DFT results

rhombohedral potassium metaborate (space group R-3c) / r²SCAN's bands and phonons, by Fröhlich's formula / dimensionless Fröhlich carrier–phonon coupling (greater of α_e and α_h, r²SCAN phonons): 7.3